[MACE-MPA-0 (machine-learned potential)] NbTa3B4 [Pmm2]: atomic volume = 11.4 Å³/atom
[r²SCAN+SOC] orthorhombic SiN (silicon mononitride) [Pnnm], 8 GPa: calculated energy gap = 2.07 eV
[MS-B86bl] tetragonal BaRhIrSn2 [P4/nmm]: R at 589 nm = 56.17 %, real refractive index (589 nm) = 2.367, optical constant k at λ = 589 nm = 3.204, real refractive index (193 nm) = 1.863, optical constant k at λ = 193 nm = 1.707
[PBEsol] rhombohedral Mn2S3 (manganese(III) sulfide) [R-3c]: D_calc = 4.746 g/cm³, mean nearest-neighbour distance = 2.268 Å, length of lattice vector a = 5.675 Å, lattice parameter c = 15.51 Å, average S-site bond length (4 nearest neighbors) = 2.283 Å
[PBEsol] orthorhombic Fe5Co2Ni [F222]: net spin moment = 2.03 μB/atom
[r2SCAN] Ga3AlP2SbAs [P1], at 4 GPa: CBM effective mass = 0.19 mₑ
[PBEsol] FeAuSb4 [P2/m], -3% biaxial strain in the (001) plane: calculated energy gap = 0.00 eV
[PET-OMat-S (machine-learned potential)] hexagonal ZnCN2 (zinc cyanamide) [P6_3/mmc]: Voigt–Reuss–Hill shear modulus = 31.94 GPa, VRH Young's modulus = 86.58 GPa, elastic stiffness coefficient c11 = 126.7 GPa, elastic stiffness coefficient c12 = 53.37 GPa, elastic stiffness coefficient c13 = 70.01 GPa, elastic stiffness coefficient c33 = 358.1 GPa